DFT results

[PET-OMat-S (machine-learned potential)] HfRu2FeC (space group P2/m, monoclinic), Hf-site Nb, 1 in 6: substitutional energy = 1.2 eV
[GGA-PBEsol] Li2UN2 (11-20) surface (space group P-3m1, trigonal), 5.2 Å film: E_surf = 1.4 J/m^2
[DFT-LDA] PtCu6Zn (space group P4/mmm, tetragonal): average DOS within approximately ±0.4 eV of the Fermi level = 0.277 states/eV per atom
[DFT-LDA] Ti2Pt2Pd (1 0 0) surface (space group P4/mbm, tetragonal), 3.6 Å film: average DOS within approximately ±0.2 eV of the Fermi level = 1.433 states/eV per atom
[EAM (force field)] Co4Pt2Cu (space group R-3m): mean atomic volume = 12 Å³/atom
[rVV10] Nb2W2S5Se3 (space group Cm, monoclinic), neutral Se-site vacancy (site 3 of 3), 24-atom cell, from the pure elements: defect formation enthalpy ΔH_f = 3.0 eV
[GGA-PBEsol] TaV2Ru (space group F-43m, cubic): bulk modulus K = 242 GPa
[r2SCAN meta-GGA] LaAg2Al3 (space group P6/mmm, hexagonal), La-site Zr, 1 in 9: unit-cell edge length a = 5.572 angstrom, unit cell dimension c = 4.385 angstrom, average bond length at the dopant site (18 nearest neighbors) = 3.417 angstrom, relative variation of the volume per atom = -0.969 %
[HSEsol] CsAuClF2 (space group C2/m, monoclinic): calculated energy gap = 2.6 eV
[r2SCAN meta-GGA] TiB2 (space group P-3m1, trigonal), Ti-site Mn, 1 in 18: unit-cell edge length a = 3.024 angstrom, unit cell dimension c = 3.221 angstrom, average bond length at the dopant site (12 nearest neighbors) = 2.377 angstrom, relative variation of the volume per atom = -0.099 %
[HSE06 hybrid DFT] Ga4Al2P3Sb3 (space group Cm, monoclinic), Al-site Si (next to 4 Sb), 25% Si: calculated widest DOS gap near the Fermi level E_F = 1.193 eV, calculated E_gap (HOMO-LUMO) = 0.000 eV
[r2SCAN meta-GGA] Ca2PtAu (1 0 0) surface (space group P2_1/m, monoclinic), 10.8 Å film: average nearest-neighbour interatomic distance = 2.904 angstrom, vertical distance between the film's topmost and bottommost nuclei = 8.373 angstrom, separation of the closest pair of atoms = 2.782 angstrom
[GGA-PBEsol] Mg5Zn4 (1 0 0) surface (space group I4/mmm, tetragonal), 17.5 Å film: vacuum work function = 3.6 eV
[HSE06 hybrid DFT] NaTbS2 (11-20) surface (space group R-3m, rhombohedral), 4.0 Å film: maximum local spin moment = 5.915 μ_B
[HSE06 hybrid DFT] VSi2 (space group I4/mmm, tetragonal): average DOS within approximately ±0.4 eV of the Fermi level = 0.322 states/eV per atom
[r2SCAN meta-GGA] LaCu2Au (space group Cmcm, orthorhombic): mean atomic volume = 20 Å³/atom